r2SCAN+U run on AuCrO₄ (space group P2₁/m, monoclinic) finished: intralayer electron effective mass = 0.41 m₀, electron effective mass for density of states calculations = 8.4 m₀, effective density of states in the conduction band at 300 K = 6.1e+20 per cm³, E(next same-spin CB) − E(lowest CB) = 0.00 eV, hole eff. mass = 0.60 m₀, in-plane mh* = 0.40 m₀
r2SCAN+rVV10 run on Br₄OTlU (space group C2/m, monoclinic) finished: intralayer electron effective mass = 22 m₀, electron effective mass for density of states calculations = 9.7 m₀, effective density of states in the conduction band at 300 K = 7.6e+20 per cm³, E(next same-spin CB) − E(lowest CB) = 0.03 eV, hole density-of-states effective mass = 29 m₀, valence band effective density of states Nv at 300 K = 3.8e+21 per cm³
r2SCAN+rVV10 run on C4H2N5NaO (space group P21/c) finished: intralayer electron effective mass = 6.4 m₀, electron effective mass for density of states calculations = 8.3 m₀, effective density of states in the conduction band at 300 K = 6e+20 per cm³, energy distance from the lowest conduction band to the next = 0.00 eV, hole eff. mass = 44 m₀, in-plane mh* = 32 m₀
r2SCAN+rVV10 run on C₅H₆AgN₃O₂ (space group Fdd2, orthorhombic) finished: intralayer electron effective mass = 3.0 m₀, electron effective mass for density of states calculations = 5.3 m₀, effective density of states in the conduction band at 300 K = 3e+20 per cm³, energy distance from the lowest conduction band to the next = 0.00 eV, hole eff. mass = 8.0 m₀, in-plane mh* = 5.6 m₀
r2SCAN+rVV10 run on Br₄TlY (space group C2/m, monoclinic) finished: intralayer electron effective mass = 0.85 m₀, electron effective mass for density of states calculations = 2.2 m₀, effective density of states in the conduction band at 300 K = 8.4e+19 per cm³, energy distance from the lowest conduction band to the next = 1.10 eV, hole eff. mass = 0.98 m₀, in-plane mh* = 0.72 m₀
r2SCAN+rVV10 run on Fe4TeSe3 (space group Amm2) finished: intralayer electron effective mass = 2.4 m₀, electron effective mass for density of states calculations = 5.4 m₀, effective density of states in the conduction band at 300 K = 3.2e+20 per cm³, E(next same-spin CB) − E(lowest CB) = 0.01 eV, hole eff. mass = 1.7 m₀, in-plane mh* = 1.2 m₀
r2SCAN+rVV10 run on Sc(NO3)3 (space group P21/c) finished: intralayer electron effective mass = 2.8 m₀, electron effective mass for density of states calculations = 4.1 m₀, effective density of states in the conduction band at 300 K = 2.1e+20 per cm³, energy distance from the lowest conduction band to the next = 0.02 eV, hole eff. mass = 8.9 m₀, in-plane mh* = 10 m₀
r2SCAN+rVV10 run on C₆H₁₈HgMnN₄Sb₂Se₅ (space group P1̄, triclinic) finished: intralayer electron effective mass = 0.47 m₀, electron effective mass for density of states calculations = 3.3 m₀, effective density of states in the conduction band at 300 K = 1.5e+20 per cm³, E(next same-spin CB) − E(lowest CB) = 0.10 eV, hole eff. mass = 5.0 m₀, in-plane mh* = 4.3 m₀
r2SCAN+rVV10 run on Cl₄CsP (space group C2/m, monoclinic) finished: intralayer electron effective mass = 1.6 m₀, electron effective mass for density of states calculations = 2.6 m₀, effective density of states in the conduction band at 300 K = 1.1e+20 per cm³, energy distance from the lowest conduction band to the next = 0.05 eV, hole eff. mass = 5.4 m₀, in-plane mh* = 6.7 m₀
r2SCAN+U+rVV10 run on I₄NaV (space group P1̄, triclinic) finished: intralayer electron effective mass = 4.6 m₀, electron effective mass for density of states calculations = 3.9 m₀, effective density of states in the conduction band at 300 K = 1.9e+20 per cm³, E(next same-spin CB) − E(lowest CB) = 0.86 eV, energy of the opposite-spin conduction band minimum above the CBM = 1.46 eV, hole eff. mass = 1.2 m₀
r2SCAN+rVV10 run on BrF₄Ge₂ (space group C2, monoclinic) finished: intralayer electron effective mass = 0.81 m₀, electron effective mass for density of states calculations = 0.79 m₀, effective density of states in the conduction band at 300 K = 1.8e+19 per cm³, energy distance from the lowest conduction band to the next = 0.87 eV, hole eff. mass = 3.9 m₀, in-plane mh* = 3.2 m₀
r2SCAN+rVV10 run on Br₄IPd (space group P1̄, triclinic) finished: intralayer electron effective mass = 2.2 m₀, electron effective mass for density of states calculations = 3.1 m₀, effective density of states in the conduction band at 300 K = 1.4e+20 per cm³, E(next same-spin CB) − E(lowest CB) = 0.22 eV, hole eff. mass = 8.2 m₀, in-plane mh* = 7.4 m₀
r2SCAN+U+rVV10 run on NiV2F12 (space group P-1) finished: intralayer electron effective mass = 24 m₀, electron effective mass for density of states calculations = 18 m₀, effective density of states in the conduction band at 300 K = 1.9e+21 per cm³, E(next same-spin CB) − E(lowest CB) = 0.00 eV, energy of the opposite-spin conduction band minimum above the CBM = 0.03 eV, hole eff. mass = 14 m₀
r2SCAN+rVV10 run on BiIn₂MnS₆ (space group P2₁/m, monoclinic) finished: intralayer electron effective mass = 1.4 m₀, electron effective mass for density of states calculations = 3.7 m₀, effective density of states in the conduction band at 300 K = 1.8e+20 per cm³, E(next same-spin CB) − E(lowest CB) = 0.11 eV, hole eff. mass = 4.5 m₀, in-plane mh* = 3.5 m₀
r2SCAN+rVV10 run on Br₈Cu₂Pu (space group C2/m, monoclinic) finished: intralayer electron effective mass = 5.5 m₀, electron effective mass for density of states calculations = 6.5 m₀, effective density of states in the conduction band at 300 K = 4.1e+20 per cm³, E(next same-spin CB) − E(lowest CB) = 0.04 eV, energy of the opposite-spin conduction band minimum above the CBM = 0.50 eV, hole eff. mass = 4.3 m₀
r2SCAN+rVV10 run on Mn2HfSe6 (space group C2/m) finished: intralayer electron effective mass = 1.6 m₀, electron effective mass for density of states calculations = 7.7 m₀, effective density of states in the conduction band at 300 K = 5.4e+20 per cm³, E(next same-spin CB) − E(lowest CB) = 0.00 eV, hole eff. mass = 0.57 m₀, in-plane mh* = 0.57 m₀